Formula, Symmetry, System, Method, Remark, Result
gaseous SiMeBr2, -, name: dibromo(methyl)silicon, binary-encounter-Bethe (BEB) theory on G0W0 levels//ωB97X-D3(BJ), not checked against measurements, electron ionization (EI) cross-section peak energy 61 eV
clean Ir(111), -, "ordered monolayer of the phosphonic acid C11H23O3P (R-PO(OH)2 → RPO3H* + ½ H2, R = undec-10-enyl), molecules packed at 5.24 per nm², 1 to a cell", r2SCAN+rVV10 on rev-vdW-DF2 geometries, this kind of calculation missed its lab check; such changes were mostly too negative, overlayer-induced change in work function ΔW -2.29 eV
clean bixbyite In2O3(111) surface, -, "I atom (in H2ISi; bonded to Si) of reacted SiH2I2 (split into H2ISi (on O) and I (on In)), surface concentration Γ = 0.56 nm⁻²", r2SCAN+rVV10, other products may be lower, I–Si bond length 2.54 Å; height relative to the topmost heavy atom of the surface before adsorption 1.7 Å
rutile MgF2, P42/mnm, interstitial Au, r2SCAN with HSE06 band edges, "a lower state may be missing; spin-orbit coupling matters here, and is left out; less sure for a partly filled d or f shell; an unsure finite-size correction; the carriers may be the host's own; a charge may not be stable; the host's gap may be too narrow; the guest may have taken a host atom's site", (+3/+2) charge transition level above the VBM 1.00 eV; (+3/+2) charge transition level below the CBM 8.47 eV
amorphous SiO2 surface with 4.1 OH groups per nm², -, "loss peak (mostly the O-H stretch of OH bonded to Si) in the infrared difference spectrum (after less before, reacting groups only, field normal to the surface, 20 cm-1 line width) of the step O-H* + SiMe3(OMe) → O-SiMe2(OMe)* + CH4, lateral cell size 1.5 nm²", r2SCAN+rVV10, "such values missed their lab check in r2SCAN+rVV10; one small patch, and a learned potential made the glass; the product may have lower forms", harm. freq. 3849 cm-1
rutile (titanium(IV) oxide), -, "Co_Ti, charge +2, spin 3/2, about Cs symmetry, nucleus: Ti with 6 O at 1.82 to 2.17 Å, 2.17 Å from the atom with the most spin", DD-PBE0 on HSE06 geometries, "hardly checked against measurements for such a metal; a lower, rearranged state exists", ⁴⁷Ti isotropic hyperfine coupling constant 1.55 MHz; ⁴⁷Ti anisotropic hyperfine coupling b (A∥ = a + 2b) -0.07 MHz
surface reaction SiH2I2* → SiH2I* + I* on silicon-terminated Mo3Si(110) precovered with 3.0 CO/nm², -, simulation cell of 1.35 nm² in the surface plane, r2SCAN+rVV10//rev-vdW-DF2, the same calculation in rev-vdW-DF2 missed its lab check on clean surfaces' barriers; it may split as it lands, activation energy from the adsorbed reactant 0.14 eV
ordered Hf0.5Zr0.5O2, "Pc, no. 7", "N_O–N_O, polar orthorhombic phase, Hf and Zr in alternate (001) planes, charge +1, spin 1/2, on the O site with 1 Hf and 2 Zr at a mean 2.11 Å and the O site with 1 Hf and 2 Zr at a mean 2.11 Å, about C1 symmetry, nucleus: Hf with 6 O at 2.04 to 2.25 Å and 1 N at 2.34 Å, 3.18 Å from the atom with the most spin", HSE06 hybrid DFT, the isotropic part lacks core polarization, ¹⁷⁷Hf HFC principal value Aii (lowest in magnitude) 75.9 MHz; principal component of A(¹⁷⁷Hf) with the second-largest magnitude 76.2 MHz; ¹⁷⁷Hf HFC principal value Aii (greatest in magnitude) 93.1 MHz
tetragonal ordered Ga0.5Al0.5Sb, "P-4m2, no. 115", "Pb_Al, ordered alloy, elemental reference states for all atomic chemical potentials", rev-vdW-DF2 with HSE06 band edges, not checked against measurements, ΔHf (EF = E_VBM + Eg/2) 1.35 eV; most stable charge state with the Fermi level at midgap 1 e
vacant O site near the boundary between non-crystalline Al2O3 and non-crystalline SiO2, -, "0.9 Å into the amorphous SiO2 from interface 1, total charge 0, reaction: Si-Si + H2O → Si-OH + H-Si", RPBE, one path at one site in one model; an end point may not be fully relaxed; the path dips below its end; the products have a lower arrangement; not checked against measurements, total-energy change from initial to final state 1.01 eV
Co(iPr-amd)2 adsorbed on Si-terminated CoSi2(111) precovered with 2.0 N(CH3)2 per nm², -, "1.49 nm² cell, iPr-amd: N,N'-diisopropylacetamidinate", rev-vdW-DF2, -, longest intra-adsorbate C-C bond length 1.54 Å; longest Co-N bond length in the adsorbate 1.91 Å; longest C-N bond length in the adsorbate 1.46 Å; Co–C bond length in the adsorbate 2.36 Å
amorphous In-Ga oxide (In:Ga = 1:2), -, "In atom (bonded to 6 O; to 5 O without the defect; 2.45 Å from the defect) at interstitial H (charge +1; as a hydroxyl; nearest metals Ga at 2.3 Å, Ga at 2.4 Å, In at 2.5 Å, Ga at 3.0 Å and In at 3.0 Å)", r2SCAN meta-GGA, "not checked against measurements; a learned potential made the glass; without the cell's charged background, about 0.2 eV higher per unit of positive charge; with the core hole its sign may differ", "In 1s BE shift (initial state only) vs. mean In BE of the defect-free film 0.24 eV; initial-state contribution to the In 1s binding energy shift, referenced to the same atom with no defect present 0.23 eV"
formerly bare GaN(10-10) after exchanging 1.0 N per nm² for Br at 3 Br per N, -, "removal of one surface atom as GaBr3(g), lateral cell area of 0.99 nm²", HSE06//r2SCAN+rVV10, not checked against measurements; an upper bound, "lowest-energy removal cost among the sites examined, any ligands taken off the surface 4.54 eV"
interstitial O in amorphous Ga-Zn oxide (Ga:Zn = 2:1), -, "at a site where it rests at charge 0 as a peroxide ion, with O bonded to Ga at 1.90 Å, and O bonded to Zn at 2.05 Å, Zn at 2.08 Å, Ga at 2.19 Å", HSE06 (relaxed in HSE06), "a learned potential made the glass; not checked against measurements, and a related check on crystals missed; the RPA puts such levels lower in energy; one site in one model; includes a lasting rearrangement of the glass", (0/−2) charge transition level below the CBM 1.31 eV
InAlP2 (P-4m2) with 6.25% of the P sites occupied by O (1.4×10²¹ cm⁻³), -, "ordered alloy, periodically repeated neutral dopants, lattice constants fixed at the undoped r2SCAN values, no SOC", r2SCAN meta-GGA, not checked against measurements, "theoretical ⟨E⟩ − Ev of the minority-spin impurity band in the bandgap 1.16 eV; theoretical onset of the impurity band in the gap (minority spin, VBM set to zero) 0.75 eV; theoretical in-gap impurity band (IB) upper edge for minority spin (VBM = 0) 1.26 eV; electron filling of the in-gap impurity band (minority spin) 0.0 %; O contribution to the minority-spin impurity band in the band gap 10 %; in-gap IB weight on the NN atoms of O (minority spin, ↓) 45 %"
(Mg_Ga + Hf_Ga) pair at the 180° (21-30) DW in wz-GaN, -, "IDB* inversion domain boundary, kinks every 2½ unit cells, wall step by motion of these kinks, defect charge 0, positions (0.333, 0.667, 0) and (-0.667, -0.333, 0) in units of the nonpolar parent's lattice vectors, 1 defect per 87 Å² of wall", r2SCAN+rVV10, -, shortest bond distance around Mg at the energetically preferred domain-wall site 1.99 Å; Mg Bader charge at the energetically favored wall site 1.70 e; shortest bond distance around Hf at the energetically preferred domain-wall site 1.97 Å; Hf Bader charge at the energetically favored wall site 2.33 e; minimum Mg bond length in the lower-energy domain 2.00 Å; q_Bader(Mg) in the preferred domain 1.70 e